Simulation summary

An O atom (bonded to 2 Ga and 1 Zn; 3.65 Å from the defect) at an O vacancy holding two H (charge +2; as one H on metal and a hydroxyl; the missing O was bonded to 1 Ga and 2 Zn; nearest metals Ga at 1.8 Å, Zn at 2.5 Å, Zn at 2.8 Å, In at 3.1 Å and Ga at 3.7 Å) in low-density non-crystalline InGaZnO$_{4}$ (mass density 4.75 g/cm³) was studied in DFT (r2SCAN) (remark: not checked against measurements; a learned potential made the glass; without the cell's charged background, about 0.2 eV higher per unit of positive charge; with the core hole its sign may differ), where its initial-state O 1s core-level shift (CLS) from the mean O binding energy in the defect-free film equals -0.28 eV and its ΔE$_{B}$(O 1s, initial state) with respect to the same site in the defect-free cell equals 0.01 eV.